Calculations on an O atom (bonded to 1 In, 1 Ga and 1 Zn; to 2 In, 1 Ga and 1 Zn without the defect; 3.89 Å from the defect) at an O vacancy holding one H (charge +1; as H on metal; the missing O was bonded to 2 In, 1 Ga and 1 Zn; nearest metals Ga at 1.6 Å, Zn at 2.0 Å, In at 2.2 Å, In at 2.6 Å and Zn at 3.3 Å) in a-InGaZnO4 model prepared by cooling at 3 K/ps with DFT (r2SCAN) (remark: not checked against measurements; a learned potential made the glass; without the cell's charged background, about 0.2 eV higher per unit of positive charge; with the core hole its sign may differ) yield an initial-state O 1s core-level binding energy shift relative to the O average in the defect-free film of -0.18 eV and an initial-state chemical shift of the O 1s XPS binding energy from the same atom's defect-free value of -0.38 eV.